Simulation summary

With r2SCAN, we obtain for Au8Pd2Y [C2/m] a V/N of 17.8 Å^3/atom.
Calculations on K3F2Br [Immm] with HSE12 yield a theoretical band-gap energy of 6.23 eV.
Calculations on In6Zr5Hf [Immm] with r2SCAN yield a formation energy from the elements of -0.41 eV/atom.
With r²SCAN+SOC, we obtain for La5SiTe4 [I4/m] a DOS within ~0.4 eV of EF of 0.540 states/eV per atom.
Calculations on stannite SnHgCu2Se4 [I-42m] with r2SCAN yield a formation energy from the elements of -0.33 eV/atom.
Calculations on CuHgO2 [C2/m] with r2SCAN yield a max. atomic spin moment ms of 0.636 Bohr magnetons.
Calculations on CaRuBi2O8 [P2/m] with r²SCAN+rVV10 yield a DOS within ~0.4 eV of EF of 0.428 states/eV per atom.
With r²SCAN+rVV10, we obtain for In substituting for Ta in TaS2 [R-3m] (25% In) a DOS within ~0.4 eV of EF of 0.338 states/eV per atom.